{"formula": "tetragonal InAg5Sr", "sg": "I-4m2, #119", "xc": "GGA-PBEsol", "resistivity ρ at 300 K [μΩ·cm]": 14.2}
{"formula": "rhombohedral SbInS3", "sg": "R3c, #161", "xc": "MACE-MPA-0 (machine-learned potential)", "V/N [Å³/atom]": 25.5}